Simulation summary

SevenNet-0 (machine-learned potential) gives WTaTe8 (space group P422, tetragonal) (ε_[001] = -1%, uniaxial) (remark: doubtful: it relaxed to a cell whose proportions differ from the given one's by over 8%) an average volume per atom of 30.2 Å^3/atom.

LDA gives NbHf9 (space group P-6m2, hexagonal) (10 GPa) an average volume per atom of 19.1 Å^3/atom.

PET-OMAD-S (machine-learned potential) predicts that Al6GaBN8 (space group P-42m, tetragonal) has an average volume per atom of 9.9 Å^3/atom.

PET-OMat-S (machine-learned potential) predicts that NaSb3O9 (space group P6/mmm, hexagonal) ((0001) plane strained biaxially by -1%) has an average volume per atom of 14.5 Å^3/atom.

r2SCAN predicts that Zn2LiNa3S4 (space group Imm2, orthorhombic) (ε_[100] = +0.8%, uniaxial) has an average volume per atom of 19.8 Å^3/atom.

PET-MAD-S 1.6 (machine-learned potential) predicts that HfSi5N8 (space group I-4) (-1.6% uniaxial strain along [001]) has an average volume per atom of 10.4 Å^3/atom.

PET-OMat-S+D3(BJ) (machine-learned potential) predicts that Ti2Cd2P3Cl3 (space group C2/m, monoclinic) (3 GPa) has an average volume per atom of 19.1 Å^3/atom.

PBE gives SnSiGe2 (space group Cm) an average volume per atom of 25.9 Å^3/atom.